Computed values

amorphous HfO<sub>2</sub> with a surface OH density of 6.7 nm⁻², Cl atom (bonded to W; accepting an H bond from O; one of 5 alike) of intact adsorbed WCl6, coverage 0.84 per nm²; r²SCAN+rVV10 (remark: one small patch, and a learned potential made the glass; at best metastable, as a reacted form is lower; a bond of the surface opens); Cl–W bond length: 2.53 Å; H···A hydrogen-bond length (accepted from O): 1.97 Å; vertical position with respect to the top non-H surface atom prior to adsorption: 1.1 Å
bare Rh(111), Cl atom (in Cl3W; bonded to W) of the adsorbed product of the step WCl4* → WCl3* + Cl* (earlier: WCl5 dissociates at its bond to Cl), coverage 1.01 per nm²; r²SCAN+rVV10 (remark: the product may have lower forms); Cl–W bond length: 2.31 Å; vertical position with respect to the top non-H surface atom prior to adsorption: 3.8 Å
clean Ir(111) surface, Cl atom (in Cl3W; bonded to W) of the adsorbed product of the step WCl4* → WCl3* + Cl* (earlier: WCl5 dissociates at its bond to Cl), coverage 0.98 per nm²; r²SCAN+rVV10 (remark: the product may have lower forms); Cl–W bond length: 2.35 Å; vertical position with respect to the top non-H surface atom prior to adsorption: 4.4 Å
Ru(0001), with a quarter layer of O in hcp hollows (2×2), Cl atom (bonded to W, and to 2 Ru of the surface) of intact adsorbed WOCl4, coverage 0.99 per nm²; r²SCAN+rVV10 (remark: at best metastable, as a reacted form is lower); Cl–W bond length: 2.59 Å; distance from Cl to the nearest surface Ru atom: 2.45 Å; longest adsorbate–surface Cl–Ru bond: 2.47 Å; vertical position with respect to the top non-H surface atom prior to adsorption: 1.0 Å
Mo(110) slab with a p(2×1) array of O adatoms in threefold-coordinated hollows (½ monolayer), Cl atom (bonded to W, and to 3 Mo of the surface) of intact adsorbed WCl5, coverage 0.89 per nm²; r²SCAN+rVV10 (remark: partly dissociated, with a bond stretched by over 18%; at best metastable, as a reacted form is lower); Cl–W bond length: 2.65 Å; distance from Cl to the nearest surface Mo atom: 2.57 Å; longest adsorbate–surface Cl–Mo bond: 2.82 Å; vertical position with respect to the top non-H surface atom prior to adsorption: 1.0 Å
bare Cu(111), Cl atom (in Cl4W; bonded to W, and to Cu of the surface; one of 3 alike) of the adsorbed product of the step WCl5 → WCl4* + Cl*, coverage 1.14 per nm²; r²SCAN+rVV10 (remark: may be in another magnetic state; the product may have lower forms); Cl–W bond length: 2.38 Å; d(Cl–Cu_surf): 2.40 Å; vertical position with respect to the top non-H surface atom prior to adsorption: 2.5 Å